ZrSiTe (P4/nmm), -3% uniaxial strain along [110], other dimensions held by optB88-vdW → calculated band gap 0.00 eV
ScGaO3 (R32) by LDA → calculated band gap 3.52 eV
PbSnS3 (Pnma) by HSE06@PBE → calculated band gap 1.73 eV; vs lab value: band gap 1.05 eV (orthorhombic)
TaIrCo2 (P4/mmm), at a pressure of 15 GPa by PBEsol+SOC → calculated band gap 0.00 eV